Simulation summary

According to HSE06, V_O near the m-HfO2(001)/a-SiO2 interface (0.6 Å into the amorphous SiO2 from interface 1, total charge 0, reaction: the O vacancy + H2 → 2 H on its cations) (remark: one path at one site in one model; not checked against measurements) has an IS energy referenced to the separated reactants, neutral site and gas-phase H2 of 1.77 eV and an energy change from the isolated neutral site and gaseous H2 to the final state of 0.26 eV. At the HSE06 level, regular Ga–O bond near the interface between amorphous InGaZnO4 and amorphous Al2O3 on top of it (2.3 Å into the amorphous InGaZnO4 from interface 1, total charge 0, reaction: among the atoms of Ga-O + H2, a step that breaks Ga-O, In-O, In-O, In-O, Zn-O, Zn-O, Zn-O, O-Al and H-H and forms In-O, In-O, Zn-O, Zn-H, Zn-O, O-H and O-Al) (remark: one path at one site in one model; may include a change elsewhere in the stack; not checked against measurements) shows an IS energy referenced to the separated reactants, neutral site and gas-phase H2 of 0.58 eV and an energy change from the isolated neutral site and gaseous H2 to the final state of 1.10 eV. At the HSE06 level, regular Zn–O bond near the interface between amorphous InGaZn4O7 and amorphous Al2O3 on top of it (0.1 Å into the amorphous InGaZn4O7 from interface 2, total charge 0, reaction: Zn-O + H2 → Zn-H + H-O) (remark: one path at one site in one model; not checked against measurements) shows an IS energy referenced to the separated reactants, neutral site and gas-phase H2 of 0.73 eV, a transition-state energy relative to the isolated neutral site and gas-phase H2 of 1.65 eV and an energy change from the isolated neutral site and gaseous H2 to the final state of 0.52 eV. At the RPBE level, regular Zn–O bond near the interface between amorphous In3GaZn2O8 and amorphous HfO2 on top of it (0.4 Å into the amorphous HfO2 from interface 2, total charge 0, reaction: Zn-O + H2 → Zn-H + H-O) (remark: one path at one site in one model; the bonds that change differ from those named; not checked against measurements) shows an IS energy referenced to the separated reactants, neutral site and gas-phase H2 of 1.41 eV, a transition-state energy relative to the isolated neutral site and gas-phase H2 of 2.15 eV and an energy change from the isolated neutral site and gaseous H2 to the final state of 1.49 eV. According to HSE06, a near-interfacial V_O center in the Al2O3 (amorphous)/β-Ga2O3(-201) stack (1.1 Å into the β-Ga2O3 from interface 1, total charge 0, reaction: the O vacancy + H2 → 2 H on its cations) (remark: one path at one site in one model; not checked against measurements) has an IS energy referenced to the separated reactants, neutral site and gas-phase H2 of 2.46 eV, a transition-state energy relative to the isolated neutral site and gas-phase H2 of 2.71 eV and an energy change from the isolated neutral site and gaseous H2 to the final state of 1.47 eV. At the HSE06 level, regular In–O bond near the interface between amorphous In2O3 and amorphous HfO2 on top of it (1.1 Å into the amorphous In2O3 from interface 2, total charge 0, reaction: In-O + H2 → In-H + H-O) (remark: one path at one site in one model; an end point may not be fully relaxed; not checked against measurements) shows an IS energy referenced to the separated reactants, neutral site and gas-phase H2 of 0.85 eV, a transition-state energy relative to the isolated neutral site and gas-phase H2 of 1.08 eV and an energy change from the isolated neutral site and gaseous H2 to the final state of 0.36 eV. At the r2SCAN+rVV10 level, a near-interface oxygen vacancy in the a-Al2O3/ZnO(11-20) stack (0.5 Å into the ZnO from interface 1, total charge 0, reaction: the O vacancy + H2 → 2 H on its cations) (remark: one path at one site in one model; the H2 is bound to the site; not checked against measurements) shows an IS energy referenced to the separated reactants, neutral site and gas-phase H2 of 0.47 eV, a transition-state energy relative to the isolated neutral site and gas-phase H2 of 1.18 eV and an energy change from the isolated neutral site and gaseous H2 to the final state of -0.21 eV. According to HISS, a regular In–O bond near the a-Al2O3/bixbyite In2O3(001) interface (0.6 Å into the bixbyite In2O3 from interface 2, total charge 0, reaction: In-O + H2 → In-H + H-O) (remark: one path at one site in one model; not checked against measurements) has an IS energy referenced to the separated reactants, neutral site and gas-phase H2 of 0.55 eV, a transition-state energy relative to the isolated neutral site and gas-phase H2 of 1.93 eV and an energy change from the isolated neutral site and gaseous H2 to the final state of 1.81 eV. At the RPBE level, an O-vacancy center near the dielectric/semiconductor interface of HfO2/SiO2/s-Si0.75Ge0.25(001) (strained to Si) (0.7 Å into the amorphous SiO2 from interface 1, the upper (001) face of Si0.75Ge0.25 against SiO2, total charge 0, reaction: Si-Si + H2 → Si-H + H-Si) (remark: one path at one site in one model; the reactants have a lower arrangement; not checked against measurements) shows an IS energy referenced to the separated reactants, neutral site and gas-phase H2 of 0.78 eV. At the HSE06 level, regular Al–O bond near the interface between amorphous In3GaZn2O8 and amorphous Al2O3 on top of it (0.1 Å into the amorphous In3GaZn2O8 from interface 1, total charge 0, reaction: Al-O + H2 → Al-H + H-O) (remark: one path at one site in one model; not checked against measurements) shows an IS energy referenced to the separated reactants, neutral site and gas-phase H2 of 0.76 eV, a transition-state energy relative to the isolated neutral site and gas-phase H2 of 2.83 eV and an energy change from the isolated neutral site and gaseous H2 to the final state of 1.87 eV. At the RPBE level, an O vacancy near the interface of amorphous SiO2 on amorphous InGaZnO4 (0.3 Å into the amorphous SiO2 from interface 1, total charge 0, reaction: the O vacancy + H2 → 2 H on its cations) (remark: one path at one site in one model; may include a change elsewhere in the stack; not checked against measurements) shows an IS energy referenced to the separated reactants, neutral site and gas-phase H2 of 0.94 eV, a transition-state energy relative to the isolated neutral site and gas-phase H2 of 2.13 eV and an energy change from the isolated neutral site and gaseous H2 to the final state of 0.42 eV. According to r2SCAN+rVV10, an O vacancy near the interface of HfO2/SiO2 on Si(001) (4.5 Å into the amorphous HfO2 from interface 2, the first interface of SiO2 with HfO2, total charge 0, reaction: the O vacancy + H2 → 2 H on its cations) (remark: one path at one site in one model; not checked against measurements) has an IS energy referenced to the separated reactants, neutral site and gas-phase H2 of 0.00 eV, a transition-state energy relative to the isolated neutral site and gas-phase H2 of 0.27 eV and an energy change from the isolated neutral site and gaseous H2 to the final state of -1.65 eV. At the HSE06 level, a normally bonded Si-Si pair near the interface between SiO2 and the (001) face of Si0.5Ge0.5 constrained to the Si in-plane lattice parameter (1.6 Å into the Si0.5Ge0.5 from interface 1, total charge 0, reaction: Si-Si + H2 → Si-H + H-Si) (remark: one path at one site in one model; the reactants have a lower arrangement; not checked against measurements) shows an IS energy referenced to the separated reactants, neutral site and gas-phase H2 of 0.80 eV. At the r2SCAN+rVV10 level, a regular Si-O bond near the interface of orthorhombic Hf0.5Zr0.5O2(100) on amorphous SiO2 (0.6 Å into the amorphous SiO2 from interface 1, total charge 0, reaction: Si-O + H2 → Si-H + H-O) (remark: one path at one site in one model; may include a change elsewhere in the stack; not checked against measurements) shows an IS energy referenced to the separated reactants, neutral site and gas-phase H2 of -0.16 eV, a transition-state energy relative to the isolated neutral site and gas-phase H2 of 2.62 eV and an energy change from the isolated neutral site and gaseous H2 to the final state of 2.05 eV. At the r2SCAN+rVV10 level, a near-interfacial V_O center in the SiO2 (amorphous)/β-Ga2O3(-201) stack (1.0 Å into the β-Ga2O3 from interface 1, total charge 0, reaction: the O vacancy + H2 → 2 H on its cations) (remark: one path at one site in one model; a lower spin state wasn't relaxed; not checked against measurements) shows an IS energy referenced to the separated reactants, neutral site and gas-phase H2 of 2.14 eV and an energy change from the isolated neutral site and gaseous H2 to the final state of -1.33 eV. At the r2SCAN+rVV10 level, oxygen vacancy (V_O) close to the interface between amorphous Al2O3 and amorphous InGa3Zn2O8 (0.7 Å into the amorphous Al2O3 from interface 1, total charge 0, reaction: the O vacancy + H2 → 2 H on its cations) (remark: one path at one site in one model; the reactants have a lower arrangement; not checked against measurements) shows an IS energy referenced to the separated reactants, neutral site and gas-phase H2 of 0.88 eV. At the r2SCAN+rVV10 level, an O vacancy near the interface of SiO2 on polar 4H-SiC surfaces (3.1 Å into the amorphous SiO2 from interface 1, the Si face, (0001), of 4H-SiC against SiO2, total charge 0, reaction: Si-Si + H2 → Si-H + H-Si) (remark: one path at one site in one model; not checked against measurements) shows an IS energy referenced to the separated reactants, neutral site and gas-phase H2 of 0.54 eV, a transition-state energy relative to the isolated neutral site and gas-phase H2 of 2.17 eV and an energy change from the isolated neutral site and gaseous H2 to the final state of -0.30 eV. According to RPBE, a vacant O site near the interface of the Hf0.5Zr0.5O2/SiO2 stack on the (001) face of Si (0.1 Å into the amorphous SiO2 from interface 2, the first interface of SiO2 with Hf0.5Zr0.5O2, total charge 0, reaction: the O vacancy + H2 → 2 H on its cations) (remark: one path at one site in one model; not checked against measurements) has an IS energy referenced to the separated reactants, neutral site and gas-phase H2 of 1.07 eV, a transition-state energy relative to the isolated neutral site and gas-phase H2 of 1.33 eV and an energy change from the isolated neutral site and gaseous H2 to the final state of -1.01 eV. According to HISS, a regular Si-N bond near the interface of Si3N4 on Si(001) (0.5 Å into the Si from interface 1, total charge 0, reaction: Si-N + H2 → Si-H + H-N) (remark: one path at one site in one model; not checked against measurements) has an IS energy referenced to the separated reactants, neutral site and gas-phase H2 of 0.22 eV, a transition-state energy relative to the isolated neutral site and gas-phase H2 of 1.81 eV and an energy change from the isolated neutral site and gaseous H2 to the final state of -0.05 eV. At the r2SCAN level, an O vacancy near the interface of amorphous La2O3 on amorphous SiO2 (0.5 Å into the amorphous La2O3 from interface 1, total charge 0, reaction: the O vacancy + H2 → 2 H on its cations) (remark: one path at one site in one model; not checked against measurements) shows an IS energy referenced to the separated reactants, neutral site and gas-phase H2 of 0.42 eV, a transition-state energy relative to the isolated neutral site and gas-phase H2 of 0.54 eV and an energy change from the isolated neutral site and gaseous H2 to the final state of -0.50 eV. At the HSE06 level, oxygen vacancy (V_O) close to the interface between amorphous Al2O3 and amorphous SiO2 (0.6 Å into the amorphous Al2O3 from interface 1, total charge 0, reaction: the O vacancy + H2 → 2 H on its cations) (remark: one path at one site in one model; not checked against measurements) shows an IS energy referenced to the separated reactants, neutral site and gas-phase H2 of 0.76 eV, a transition-state energy relative to the isolated neutral site and gas-phase H2 of 1.47 eV and an energy change from the isolated neutral site and gaseous H2 to the final state of -0.38 eV. According to HSE06+D3(BJ), an S vacancy near the interface of a-SiO2 on ML MoS2 (1.5 Å into the monolayer MoS2 from interface 1, total charge 0, reaction: the S vacancy + H2 → 2 H on its cations) (remark: one path at one site in one model; not checked against measurements) has an IS energy referenced to the separated reactants, neutral site and gas-phase H2 of -0.17 eV and an energy change from the isolated neutral site and gaseous H2 to the final state of -0.55 eV. At the RPBE level, an O vacancy near the interface of SiO2 on Si0.75Ge0.25(001) strained to Si (0.1 Å into the amorphous SiO2 from interface 1, total charge 0, reaction: Si-Si + H2 → Si-H + H-Si) (remark: one path at one site in one model; not checked against measurements) shows an IS energy referenced to the separated reactants, neutral site and gas-phase H2 of 0.62 eV, a transition-state energy relative to the isolated neutral site and gas-phase H2 of 2.79 eV and an energy change from the isolated neutral site and gaseous H2 to the final state of 0.36 eV. According to r2SCAN, regular Si–O bond near the interface between amorphous SiO2 and amorphous ZrO2 on top of it (1.4 Å into the amorphous SiO2 from interface 1, total charge 0, reaction: Si-O + H2 → Si-H + H-O) (remark: one path at one site in one model; not checked against measurements) has an IS energy referenced to the separated reactants, neutral site and gas-phase H2 of -0.01 eV and a transition-state energy relative to the isolated neutral site and gas-phase H2 of 3.97 eV.